Calculated properties

Crystal	Symmetry	Method	Result
ZrVCo	Imma, no. 74	DFT (r2SCAN)	plasma frequency ωp 3.54 eV; Fermi-surface rms average of vF 2.85 ×10⁵ m/s; ρλ 12.0 ×10⁻¹⁶ Ω m²; lowest plasma frequency ωp 3.45 eV; maximum plasma frequency 3.63 eV; ρ × λ (best axis) 10.9 ×10⁻¹⁶ Ω m²
LaPdAlN	P4/nmm, no. 129	DFT (r2SCAN)	plasma frequency ωp 4.42 eV; Fermi-surface rms average of vF 6.32 ×10⁵ m/s; ρλ 16.7 ×10⁻¹⁶ Ω m²; lowest plasma frequency ωp 4.41 eV; maximum plasma frequency 4.45 eV; ρ × λ (best axis) 16.0 ×10⁻¹⁶ Ω m²
SrAu3Ge3	P21/m	DFT (r2SCAN)	plasma frequency ωp 2.69 eV; Fermi-surface rms average of vF 4.80 ×10⁵ m/s; ρλ 34.7 ×10⁻¹⁶ Ω m²; lowest plasma frequency ωp 2.25 eV; maximum plasma frequency 3.25 eV; ρ × λ (best axis) 24.6 ×10⁻¹⁶ Ω m²
Y₄MgCu₅	P4/mmm, no. 123	DFT (r2SCAN)	plasma frequency ωp 4.65 eV; Fermi-surface rms average of vF 5.42 ×10⁵ m/s; ρλ 13.1 ×10⁻¹⁶ Ω m²; lowest plasma frequency ωp 4.18 eV; maximum plasma frequency 4.87 eV; ρ × λ (best axis) 11.8 ×10⁻¹⁶ Ω m²
Pt₆CdSn	P4/mmm, no. 123	DFT (r2SCAN)	plasma frequency ωp 4.41 eV; Fermi-surface rms average of vF 3.96 ×10⁵ m/s; ρλ 11.1 ×10⁻¹⁶ Ω m²; lowest plasma frequency ωp 4.21 eV; maximum plasma frequency 4.50 eV; ρ × λ (best axis) 10.8 ×10⁻¹⁶ Ω m²
Ti6IrPd5	Immm	DFT (r2SCAN)	plasma frequency ωp 3.93 eV; Fermi-surface rms average of vF 3.47 ×10⁵ m/s; ρλ 11.9 ×10⁻¹⁶ Ω m²; lowest plasma frequency ωp 3.76 eV; maximum plasma frequency 4.06 eV; ρ × λ (best axis) 10.7 ×10⁻¹⁶ Ω m²
Y₇Ni₅In₆Ge₃	P6̄, no. 174	DFT (r2SCAN)	plasma frequency ωp 2.39 eV; Fermi-surface rms average of vF 3.62 ×10⁵ m/s; ρλ 33.3 ×10⁻¹⁶ Ω m²; lowest plasma frequency ωp 1.18 eV; maximum plasma frequency 3.79 eV; ρ × λ (best axis) 13.7 ×10⁻¹⁶ Ω m²
Ba₅Cu₂Ga	I4/mcm, no. 140	DFT (r2SCAN)	plasma frequency ωp 1.76 eV; Fermi-surface rms average of vF 2.39 ×10⁵ m/s; ρλ 40.4 ×10⁻¹⁶ Ω m²; lowest plasma frequency ωp 1.65 eV; maximum plasma frequency 1.82 eV; ρ × λ (best axis) 37.8 ×10⁻¹⁶ Ω m²
Y₄Au₃Si	Pmm2, no. 25	DFT (r2SCAN)	plasma frequency ωp 2.92 eV; Fermi-surface rms average of vF 3.95 ×10⁵ m/s; ρλ 25.4 ×10⁻¹⁶ Ω m²; lowest plasma frequency ωp 1.22 eV; maximum plasma frequency 3.99 eV; ρ × λ (best axis) 12.9 ×10⁻¹⁶ Ω m²
RuIr₂Sn₇	Fmm2, no. 42	DFT (r2SCAN)	plasma frequency ωp 2.21 eV; Fermi-surface rms average of vF 3.61 ×10⁵ m/s; ρλ 41.7 ×10⁻¹⁶ Ω m²; lowest plasma frequency ωp 2.18 eV; maximum plasma frequency 2.25 eV; ρ × λ (best axis) 41.1 ×10⁻¹⁶ Ω m²
Pt15AgZn4	P4/mmm	DFT (r2SCAN)	plasma frequency ωp 5.24 eV; Fermi-surface rms average of vF 4.33 ×10⁵ m/s; ρλ 8.87 ×10⁻¹⁶ Ω m²; lowest plasma frequency ωp 4.89 eV; maximum plasma frequency 5.41 eV; ρ × λ (best axis) 8.17 ×10⁻¹⁶ Ω m²
La₂CoPtC	P4/mmm, no. 123	DFT (r2SCAN)	plasma frequency ωp 3.70 eV; Fermi-surface rms average of vF 4.95 ×10⁵ m/s; ρλ 18.9 ×10⁻¹⁶ Ω m²; lowest plasma frequency ωp 3.40 eV; maximum plasma frequency 4.24 eV; ρ × λ (best axis) 15.2 ×10⁻¹⁶ Ω m²
Ca₂NiPd₃	R3̄m, no. 166	DFT (r2SCAN)	plasma frequency ωp 3.55 eV; Fermi-surface rms average of vF 3.75 ×10⁵ m/s; ρλ 16.2 ×10⁻¹⁶ Ω m²; lowest plasma frequency ωp 3.43 eV; maximum plasma frequency 3.78 eV; ρ × λ (best axis) 14.1 ×10⁻¹⁶ Ω m²
Ba₂Zn₆In	P3̄m1, no. 164	DFT (r2SCAN)	plasma frequency ωp 4.34 eV; Fermi-surface rms average of vF 5.87 ×10⁵ m/s; ρλ 17.2 ×10⁻¹⁶ Ω m²; lowest plasma frequency ωp 3.99 eV; maximum plasma frequency 4.51 eV; ρ × λ (best axis) 16.3 ×10⁻¹⁶ Ω m²
MgCr₂Pd₈	C2/m, no. 12	DFT (r2SCAN)	plasma frequency ωp 2.73 eV; Fermi-surface rms average of vF 2.49 ×10⁵ m/s; ρλ 19.7 ×10⁻¹⁶ Ω m²; lowest plasma frequency ωp 2.37 eV; maximum plasma frequency 2.89 eV; ρ × λ (best axis) 17.4 ×10⁻¹⁶ Ω m²
V₂FeGe	Ama2, no. 40	DFT (r2SCAN)	plasma frequency ωp 1.87 eV; Fermi-surface rms average of vF 1.74 ×10⁵ m/s; ρλ 27.0 ×10⁻¹⁶ Ω m²; lowest plasma frequency ωp 1.49 eV; maximum plasma frequency 2.15 eV; ρ × λ (best axis) 21.7 ×10⁻¹⁶ Ω m²
NiIn6	P4/mmm	DFT (r2SCAN)	plasma frequency ωp 7.35 eV; Fermi-surface rms average of vF 10.1 ×10⁵ m/s; ρλ 9.74 ×10⁻¹⁶ Ω m²; lowest plasma frequency ωp 6.98 eV; maximum plasma frequency 7.53 eV; ρ × λ (best axis) 9.41 ×10⁻¹⁶ Ω m²
TiRuSi	Pnma, no. 62	DFT (r2SCAN)	plasma frequency ωp 1.37 eV; Fermi-surface rms average of vF 2.19 ×10⁵ m/s; ρλ 61.4 ×10⁻¹⁶ Ω m²; lowest plasma frequency ωp 1.12 eV; maximum plasma frequency 1.51 eV; ρ × λ (best axis) 53.0 ×10⁻¹⁶ Ω m²
Y₂Co₅Zn₅	Pmmm, no. 47	DFT (r2SCAN)	plasma frequency ωp 3.99 eV; Fermi-surface rms average of vF 4.28 ×10⁵ m/s; ρλ 15.6 ×10⁻¹⁶ Ω m²; lowest plasma frequency ωp 2.97 eV; maximum plasma frequency 5.16 eV; ρ × λ (best axis) 10.6 ×10⁻¹⁶ Ω m²
Y₂Mg₃Pd₂	C2/m, no. 12	DFT (r2SCAN)	plasma frequency ωp 3.87 eV; Fermi-surface rms average of vF 4.97 ×10⁵ m/s; ρλ 17.9 ×10⁻¹⁶ Ω m²; lowest plasma frequency ωp 2.85 eV; maximum plasma frequency 4.95 eV; ρ × λ (best axis) 11.8 ×10⁻¹⁶ Ω m²
B2 AuCd	Pm-3m	DFT (r2SCAN)	plasma frequency ωp 9.14 eV; Fermi-surface rms average of vF 15.6 ×10⁵ m/s; ρλ 9.25 ×10⁻¹⁶ Ω m²
Y₂Mg₃Ag₉	C222, no. 21	DFT (r2SCAN)	plasma frequency ωp 4.50 eV; Fermi-surface rms average of vF 5.69 ×10⁵ m/s; ρλ 15.6 ×10⁻¹⁶ Ω m²; lowest plasma frequency ωp 4.35 eV; maximum plasma frequency 4.58 eV; ρ × λ (best axis) 14.8 ×10⁻¹⁶ Ω m²
Ca3Ru2Zn9	Immm	DFT (r2SCAN)	plasma frequency ωp 3.24 eV; Fermi-surface rms average of vF 4.36 ×10⁵ m/s; ρλ 22.2 ×10⁻¹⁶ Ω m²; lowest plasma frequency ωp 1.81 eV; maximum plasma frequency 4.75 eV; ρ × λ (best axis) 10.9 ×10⁻¹⁶ Ω m²
Sr3Co2RuO9	P1	r2SCAN+U	plasma frequency ωp 1.12 eV; Fermi-surface rms average of vF 1.18 ×10⁵ m/s; ρλ 49.6 ×10⁻¹⁶ Ω m²; lowest plasma frequency ωp 0.63 eV; maximum plasma frequency 1.33 eV; ρ × λ (best axis) 36.7 ×10⁻¹⁶ Ω m²
CsPdHg3	Pm-3m	DFT (r2SCAN)	plasma frequency ωp 4.70 eV; Fermi-surface rms average of vF 8.63 ×10⁵ m/s; ρλ 20.9 ×10⁻¹⁶ Ω m²
La₈Ag₂In	C2/m, no. 12	DFT (r2SCAN)	plasma frequency ωp 2.50 eV; Fermi-surface rms average of vF 2.65 ×10⁵ m/s; ρλ 22.8 ×10⁻¹⁶ Ω m²; lowest plasma frequency ωp 2.13 eV; maximum plasma frequency 2.74 eV; ρ × λ (best axis) 18.9 ×10⁻¹⁶ Ω m²
LaY₃Pd₄	Pm, no. 6	DFT (r2SCAN)	plasma frequency ωp 3.23 eV; Fermi-surface rms average of vF 3.72 ×10⁵ m/s; ρλ 18.3 ×10⁻¹⁶ Ω m²; lowest plasma frequency ωp 2.63 eV; maximum plasma frequency 3.71 eV; ρ × λ (best axis) 13.9 ×10⁻¹⁶ Ω m²
Cs₃In₂H₄	C2/c, no. 15	r2SCAN+rVV10	plasma frequency ωp 1.71 eV; Fermi-surface rms average of vF 4.37 ×10⁵ m/s; ρλ 74.9 ×10⁻¹⁶ Ω m²; lowest plasma frequency ωp 0.23 eV; maximum plasma frequency 2.56 eV; ρ × λ (best axis) 33.5 ×10⁻¹⁶ Ω m²
Li₂CaUTe₄	P2/m, no. 10	r2SCAN+rVV10	plasma frequency ωp 1.26 eV; Fermi-surface rms average of vF 2.87 ×10⁵ m/s; ρλ 104 ×10⁻¹⁶ Ω m²; lowest plasma frequency ωp 0.08 eV; maximum plasma frequency 2.03 eV; ρ × λ (best axis) 47.0 ×10⁻¹⁶ Ω m²
La₂PdCu₄Ge₃	P4̄m2, no. 115	DFT (r2SCAN)	plasma frequency ωp 3.89 eV; Fermi-surface rms average of vF 5.34 ×10⁵ m/s; ρλ 19.2 ×10⁻¹⁶ Ω m²; lowest plasma frequency ωp 2.98 eV; maximum plasma frequency 4.27 eV; ρ × λ (best axis) 16.5 ×10⁻¹⁶ Ω m²
Cr₃AlC₂	P6₃/mmc, no. 194	DFT (r2SCAN)	plasma frequency ωp 3.17 eV; Fermi-surface rms average of vF 2.67 ×10⁵ m/s; ρλ 15.6 ×10⁻¹⁶ Ω m²; lowest plasma frequency ωp 2.23 eV; maximum plasma frequency 3.55 eV; ρ × λ (best axis) 12.3 ×10⁻¹⁶ Ω m²
ZrTa2C3	Immm	DFT (r2SCAN)	plasma frequency ωp 6.81 eV; Fermi-surface rms average of vF 8.68 ×10⁵ m/s; ρλ 9.50 ×10⁻¹⁶ Ω m²; lowest plasma frequency ωp 6.46 eV; maximum plasma frequency 7.06 eV; ρ × λ (best axis) 8.82 ×10⁻¹⁶ Ω m²